crystal, symmetry, functional, result
tetragonal CaCoGa5, P4/mmm, r²SCAN, reflectivity at 450 nm 66 %; reflectivity at 550 nm 64 %; reflectivity at 633 nm 57 %; reflectivity at 650 nm 57 %
tetragonal PdAgSn, P4/nmm, r²SCAN, palladium 4d density of states at the Fermi energy per eV per palladium atom 0.21; silver 4d density of states at the Fermi energy per eV per silver atom 0.051; tin 5s density of states at the Fermi energy per eV per tin atom 0.12; tin 5p density of states at the Fermi energy per eV per tin atom 0.45